Calculated properties

ScTiZn$_4$Al$_2$ (P4/mmm) was studied in hybrid DFT (HSE06), where its net magnetization equals 0.1 Bohr magnetons per atom.
Cr$_3$Al (Fm$\bar{3}$m) was studied in WC (remark: doubtful), where its net magnetization equals 0.7 Bohr magnetons per atom.
Sr$_3$Fe$_2$O$_5$ (Immm) was studied in vdW-DF-C09, where its net magnetization equals 0.6 Bohr magnetons per atom.
TiAgF$_6$ (P$\bar{1}$) (+1.5% biaxial strain in the (001) plane, other dimensions held) was studied in DFT (LDA), where its net magnetization equals 0.1 Bohr magnetons per atom.